Computed values

r2SCAN run on SrPt2As2(001) slab (No. 14), 13.3 Å film finished: specific surface energy = 0.66 J/m2
r2SCAN+SOC run on BaCaIrZn6 (P3m1) finished: density of electronic states g(E) within roughly 0.4 eV on either side of the Fermi level = 0.429 states/eV per atom
r2SCAN run on AgIn5, (010)-oriented slab, about 13 Å thick, with Ga for the outermost In (remark: doubtful) finished: density of electronic states g(E) within roughly 0.2 eV on either side of the Fermi level = 0.400 states/eV per atom
r2SCAN run on NbCo4Al5 (P4/mmm), (110) surface, 6.0 Å film finished: density of electronic states g(E) within roughly 0.2 eV on either side of the Fermi level = 0.811 states/eV per atom
SevenNet-l3i5 (machine-learned potential) run on IrSi(010) slab (No. 14), 20.5 Å film finished: specific surface energy = 1.33 J/m2
PBEsol run on MoCu2Ru2Ni3 (No. 25) finished: incompressibility = 241 GPa
LDA run on Sn3As2Se6 (No. 147), neutral As-on-Sn antisite (AsSn) (8-fold site), 33-atom cell, from the pure elements (remark: doubtful: it includes the strain energy of another functional's geometry) finished: defect formation energy = 1.91 eV
PBEsol run on GaAl2C (P63/mmc) finished: incompressibility = 110 GPa
PBEsol run on CsPdCl3(110) slab (No. 72), 8.3 Å film finished: electron affinity χ = 4.24 eV
BEEF-vdW run on Co2NiAl3 (P3m1), neutral Al vacancy (next to 6 Al, 3 Co and 3 Ni), 54-atom cell, from the pure elements (remark: doubtful: it includes the strain energy of another functional's geometry) finished: defect formation energy = 1.85 eV
HSE12 run on PbTe3 (P4/nmm), (100) surface, 13.4 Å film (remark: doubtful) finished: WF = 4.63 eV
HSE06 run on SrRhZn, (100) film, about 9 Å thick (on the ordered crystal's own axes), with Cu for the outermost Rh (remark: doubtful) finished: density of electronic states g(E) within roughly 0.2 eV on either side of the Fermi level = 0.500 states/eV per atom